First-principles data

Crystal, Symmetry, System, Functional, Remark, Result, observed
GaAs, "P6₃/mmc, no. 194", -, GFN1-xTB (tight binding), -, G_VRH 15.54 GPa; isotropic Young's modulus in the Voigt–Reuss–Hill (VRH) scheme 43.20 GPa; energy relative to zinc blende 256.0 meV/atom; Poisson's ratio (Voigt–Reuss–Hill average) 0.390; longitudinal acoustic velocity (polycrystalline average) 3.765 km/s; polycrystalline transverse sound velocity 1.601 km/s, "GaAs (F-43m): shear modulus = 47 GPa (polycrystal, 298 K), Young's modulus = 116 GPa, transverse speed of sound = 3.35 km/s (single crystal, 300 K, piezoelectrically active shear mode); GaAs (cubic, F-43m): longitudinal speed of sound = 5.2 km/s; GaAs (sphalerite, F-43m): Poisson's ratio = 0.29"
LaSc₂S₄Br, "P4/mmm, no. 123", -, PBEsol, -, G_VRH 15.35 GPa; isotropic Young's modulus in the Voigt–Reuss–Hill (VRH) scheme 42.27 GPa; C11 92.41 GPa; C12 59.85 GPa; C13 36.50 GPa, -
In3Ga3N4As2, Cm, -, PET-OMat-S (machine-learned potential), -, G_VRH 35.58 GPa; isotropic Young's modulus in the Voigt–Reuss–Hill (VRH) scheme 93.47 GPa, -
Zr₂NbCN₂, "Immm, no. 71", -, PET-MAD-S 1.6 (machine-learned potential), -, G_VRH 142.5 GPa; isotropic Young's modulus in the Voigt–Reuss–Hill (VRH) scheme 351.9 GPa, -
Ga₆PNAs₄, "Pmm2, no. 25", -, PET-OMat-S (machine-learned potential), -, "G_VRH 42.90 GPa; isotropic Young's modulus in the Voigt–Reuss–Hill (VRH) scheme 106.7 GPa; Poisson's ratio (Voigt–Reuss–Hill average) 0.243; theoretical Vickers hardness (H_v, empirical model) 6.478 GPa; longitudinal acoustic velocity (polycrystalline average) 5.003 km/s; polycrystalline transverse sound velocity 2.914 km/s", -
TlCuTiN₂, "P-4m2, no. 115", -, PET-MAD-S 1.6 (machine-learned potential), -, G_VRH 32.02 GPa; isotropic Young's modulus in the Voigt–Reuss–Hill (VRH) scheme 84.20 GPa; C11 163.0 GPa; C12 93.70 GPa; C13 36.71 GPa; C33 85.69 GPa, -
ordered In₀.₈Ga₀.₂P, "I-4m2, no. 119", -, PBE, -, G_VRH 33.89 GPa; isotropic Young's modulus in the Voigt–Reuss–Hill (VRH) scheme 86.02 GPa; C11 113.6 GPa; C12 24.92 GPa; C13 47.16 GPa, -
MnFePtPd, Pmmm, -, MACE-MPA-0 (machine-learned potential), not the ground state, G_VRH 71.70 GPa; isotropic Young's modulus in the Voigt–Reuss–Hill (VRH) scheme 189.7 GPa; Poisson's ratio (Voigt–Reuss–Hill average) 0.323; longitudinal acoustic velocity (polycrystalline average) 4.806 km/s; polycrystalline transverse sound velocity 2.457 km/s; θ_D^el 336.7 K, -
ZrMo₃Si₈, "C222, no. 21", -, SevenNet-l3i5 (machine-learned potential), -, G_VRH 70.24 GPa; isotropic Young's modulus in the Voigt–Reuss–Hill (VRH) scheme 183.2 GPa, -
Hf₂Zr₄C₃N₃, "Cm, no. 8", -, MACE-MPA-0 (machine-learned potential), -, G_VRH 183.4 GPa; isotropic Young's modulus in the Voigt–Reuss–Hill (VRH) scheme 448.1 GPa; Poisson's ratio (Voigt–Reuss–Hill average) 0.221; longitudinal acoustic velocity (polycrystalline average) 7.574 km/s; polycrystalline transverse sound velocity 4.530 km/s; θ_D^el 645.1 K, -
W₃GeSi₅, "Cm, no. 8", -, PET-OMAD-S (machine-learned potential), -, G_VRH 163.3 GPa; isotropic Young's modulus in the Voigt–Reuss–Hill (VRH) scheme 389.2 GPa; Poisson's ratio (Voigt–Reuss–Hill average) 0.192; longitudinal acoustic velocity (polycrystalline average) 6.432 km/s; polycrystalline transverse sound velocity 3.972 km/s; θ_D^el 546.1 K, -
ordered Ba₀.₅Ca₀.₅SnO₃, "P4/mmm, no. 123", -, PBEsol, -, G_VRH 87.61 GPa; isotropic Young's modulus in the Voigt–Reuss–Hill (VRH) scheme 221.5 GPa; C11 296.9 GPa; C12 91.30 GPa; C13 82.34 GPa, -
zinc-blende CdTe, F-43m, -, TPSS, -, G_VRH 13.21 GPa; isotropic Young's modulus in the Voigt–Reuss–Hill (VRH) scheme 35.18 GPa; C11 45.54 GPa; C12 29.53 GPa; C44 18.48 GPa, "shear modulus = 14.2 GPa, Young's modulus = 38 GPa (polycrystal, 298 K), C11 = 53.5 GPa (cubic), C12 = 36.5 GPa (zinc blende), C44 = 19.94 GPa (zincblende, 298 K)"
Sr₂TiBiO₆, "P4/mmm, no. 123", -, MACE-MPA-0 (machine-learned potential), -, G_VRH 71.75 GPa; isotropic Young's modulus in the Voigt–Reuss–Hill (VRH) scheme 180.8 GPa; C11 255.2 GPa; C12 57.36 GPa; C13 57.98 GPa; C33 275.4 GPa, -
MoOsSe₂Te₂, "P2/m, no. 10", -, MACE-MPA-0 (machine-learned potential), -, G_VRH 41.19 GPa; isotropic Young's modulus in the Voigt–Reuss–Hill (VRH) scheme 107.5 GPa, -
ordered In₀.₈Al₀.₂P₀.₆Sb₀.₄, "R3m, no. 160", -, PET-OMat-S (machine-learned potential), -, G_VRH 23.72 GPa; isotropic Young's modulus in the Voigt–Reuss–Hill (VRH) scheme 61.21 GPa; C11 80.21 GPa; C12 31.20 GPa; C13 29.61 GPa; C33 98.12 GPa, -
Sr₂HfRuO₆, "C2/m, no. 12", -, MACE-MPA-0 (machine-learned potential), -, G_VRH 53.54 GPa; isotropic Young's modulus in the Voigt–Reuss–Hill (VRH) scheme 144.2 GPa; Poisson's ratio (Voigt–Reuss–Hill average) 0.347; longitudinal acoustic velocity (polycrystalline average) 5.755 km/s; polycrystalline transverse sound velocity 2.787 km/s; θ_D^el 393.9 K, -
Mn₆GaAgN₂, "Fm-3m, no. 225", -, PET-OMat-S (machine-learned potential), -, G_VRH 28.50 GPa; isotropic Young's modulus in the Voigt–Reuss–Hill (VRH) scheme 75.90 GPa; C11 107.8 GPa; C12 58.92 GPa; C44 31.57 GPa, -
CdMnGeO₄, "Imma, no. 74", -, MACE-MPA-0 (machine-learned potential), -, G_VRH 49.80 GPa; isotropic Young's modulus in the Voigt–Reuss–Hill (VRH) scheme 132.5 GPa, -
Co2Pd2Si3Ge, Pm, -, PET-OMat-S (machine-learned potential), -, G_VRH 67.92 GPa; isotropic Young's modulus in the Voigt–Reuss–Hill (VRH) scheme 178.3 GPa; Poisson's ratio (Voigt–Reuss–Hill average) 0.313; longitudinal acoustic velocity (polycrystalline average) 5.830 km/s; polycrystalline transverse sound velocity 3.042 km/s; θ_D^el 422.6 K, -
fluorite-type SnO2, Fm-3m, -, rigid-ion Morse (force field), -, G_VRH 99.45 GPa; isotropic Young's modulus in the Voigt–Reuss–Hill (VRH) scheme 261.1 GPa; C11 616.2 GPa; C12 40.72 GPa; C44 39.40 GPa; Poisson's ratio (Voigt–Reuss–Hill average) 0.313, "SnO2 (P42/mnm): Young's modulus = 263 GPa (298 K); SnO2 (cassiterite (rutile structure), P42/mnm): shear modulus = 101.8 GPa (298 K, isotropic average); SnO2 (rutile, P42/mnm): Poisson's ratio = 0.294 (298 K, Hill average from single-crystal constants, ultrasonic pulse)"
Ca₂AsCl, "P3m1, no. 156", -, PBEsol, -, G_VRH 10.50 GPa; isotropic Young's modulus in the Voigt–Reuss–Hill (VRH) scheme 28.72 GPa; C11 61.79 GPa; C12 21.43 GPa; C13 23.18 GPa, -
AgCrTe₂, "P-3m1, no. 164", -, PET-OMat-S (machine-learned potential), -, G_VRH 14.73 GPa; isotropic Young's modulus in the Voigt–Reuss–Hill (VRH) scheme 40.70 GPa; C11 86.73 GPa; C12 44.45 GPa; C13 47.21 GPa; C33 67.40 GPa, -
S, P3121, -, PET-OMat-S (machine-learned potential), -, G_VRH 3.87 GPa; isotropic Young's modulus in the Voigt–Reuss–Hill (VRH) scheme 9.57 GPa; C11 3.08 GPa; C12 0.88 GPa; C13 -0.33 GPa; C33 85.09 GPa, "S (Fddd): Young's modulus = 19.5 GPa; S (orthorhombic, Fddd): shear modulus = 5.3 GPa (single crystal, 298 K, isotropic aggregate value)"
Ga₇P₂As₅, "R3m, no. 160", -, PET-OMAD-S (machine-learned potential), -, G_VRH 38.47 GPa; isotropic Young's modulus in the Voigt–Reuss–Hill (VRH) scheme 96.96 GPa; C11 127.1 GPa; C12 41.60 GPa; C13 33.20 GPa; C33 136.0 GPa, -
fcc Fe, Fm-3m, -, PET-OMat-S (machine-learned potential), not the ground state, G_VRH 99.41 GPa; isotropic Young's modulus in the Voigt–Reuss–Hill (VRH) scheme 227.2 GPa; C11 165.6 GPa; C12 76.26 GPa; C44 168.4 GPa, "Young's modulus = 120 GPa (austenite (fcc), 1185 K, dynamic technique), C11 = 154 GPa (γ (fcc), single crystal, 1428 K, adiabatic, approximate), C12 = 122 GPa (fcc, 1428 K), C44 = 77 GPa (fcc, 1428 K); Fe (bcc, Im-3m): shear modulus = 81.6 GPa"
HfNbAlC, P-6m2, P-6m2 order with 33% unlike pairs, MACE-MPA-0 (machine-learned potential), -, G_VRH 89.32 GPa; isotropic Young's modulus in the Voigt–Reuss–Hill (VRH) scheme 223.5 GPa; max. Γ phonon freq. (computed cell) 510.4 cm-1; relative energy vs. P-3m1 ordering 19.48 meV/atom, -
InAlBi2, F-43m, -, MACE-MPA-0+D3(BJ) (machine-learned potential), -, G_VRH 9.14 GPa; isotropic Young's modulus in the Voigt–Reuss–Hill (VRH) scheme 25.53 GPa; C11 48.01 GPa; C12 37.86 GPa; C44 13.54 GPa; Poisson's ratio (Voigt–Reuss–Hill average) 0.397, -
AgLiCl₂, "R-3m, no. 166", -, PET-OMat-S (machine-learned potential), -, G_VRH 4.53 GPa; isotropic Young's modulus in the Voigt–Reuss–Hill (VRH) scheme 13.03 GPa; C11 46.14 GPa; C12 26.21 GPa; C13 27.16 GPa; C33 56.50 GPa, -
MgTe, "Fm-3m, no. 225", -, PBEsol, -, G_VRH 33.16 GPa; isotropic Young's modulus in the Voigt–Reuss–Hill (VRH) scheme 81.58 GPa; max. Γ phonon freq. (computed cell) 274.2 cm-1; Poisson's ratio (Voigt–Reuss–Hill average) 0.230; longitudinal acoustic velocity (polycrystalline average) 4.395 km/s; polycrystalline transverse sound velocity 2.602 km/s, -
Cu₂O, "Pn-3m, no. 224", -, PBEsol, -, G_VRH 5.65 GPa; isotropic Young's modulus in the Voigt–Reuss–Hill (VRH) scheme 16.72 GPa; C44 4.70 GPa, "shear modulus = 10.35 GPa (cuprite), Young's modulus = 30.12 GPa (cuprite), C44 = 13.6 GPa (cuprite, 293 K)"
Hg₂Zn₄Se₃Te₃, "P3m1, no. 156", -, Stillinger-Weber (force field), -, G_VRH 22.12 GPa; isotropic Young's modulus in the Voigt–Reuss–Hill (VRH) scheme 59.02 GPa; C11 90.61 GPa; C12 46.40 GPa; C13 41.30 GPa; C33 93.99 GPa, -